Computed values

Q: What does PBE+D3(BJ) give for a sheet of Bi4S3Se3 [C2/m] (2 layers)?
A: The electron affinity χ is 5.17 eV.

Task: estimate the r2SCAN meta-GGA result for a (10$\bar{1}$0) surface slab of indium gallium aluminum arsenide InGaAlAs$_{3}$ (thickness ≈ 7 Å, indices referred to the ordered cell, Sb substituted for the outermost As).
Answer: electron affinity χ 3.77 eV

Task: estimate the HSE06@PBE result for a (11$\bar{2}$0)-oriented surface of gallium aluminum nitride GaAlN$_{2}$ [R3m] (film 9.4 angstroms in thickness).
Answer: electron affinity χ 3.24 eV

Q: What does PBE+D3(BJ) give for a free-standing 2D crystal of 2H-SnS$_{2}$ [P$\bar{3}$m1] (2-layer slab)?
A: The electron affinity χ is 5.22 eV.
In experiments on SnS2 (P-3m1), the electron affinity is 4.24 eV.

Q: What does PBE+D3 give for the (11-20) surface of In3GaP4 [R3m] (6.1 Å film)?
A: The electron affinity χ is 4.53 eV.

Q: What does GGA-PBEsol give for the (11-20) surface of Ga3PAs2 [P3m1] (7.9 Å film)?
A: The electron affinity χ is 4.11 eV.

Q: What does GGA-PBEsol give for CdBiS$_{2}$Cl(0 0 1) surface [Pnma] (film 12.5 angstroms in thickness)?
A: The electron affinity χ is 4.14 eV.

Task: estimate the HSE06@PBE result for A-type Y$_{2}$O$_{3}$(11$\bar{2}$0) surface [P$\bar{3}$m1] (film 3.6 angstroms in thickness).
Answer: electron affinity χ 1.51 eV
Experiment gives Y2O3 (Ia-3) an electron affinity of 1.84 eV.

Q: What does GGA-PBE give for ferroelectric LiTaO$_{3}$(11$\bar{2}$0) surface [R3c] (film 10.3 angstroms in thickness)?
A: The electron affinity χ is 3.45 eV.

Q: What does GGA-PBEsol give for a (11$\bar{2}$0)-oriented surface of lanthanum yttrium oxide LaYO$_{3}$ [P$\bar{3}$m1] (film 5.7 angstroms in thickness)?
A: The electron affinity χ is 1.45 eV.

Task: estimate the GGA-PBE result for the (100) surface of Ge4S3Se5 [C2] (15.3 Å film).
Answer: electron affinity χ 4.35 eV

Q: What does DFT-LDA give for a free-standing 2D crystal of BiSb$_{3}$SeTe$_{5}$ [Cm] (layer number N = 1) (remark: doubtful)?
A: The electron affinity χ is 4.53 eV.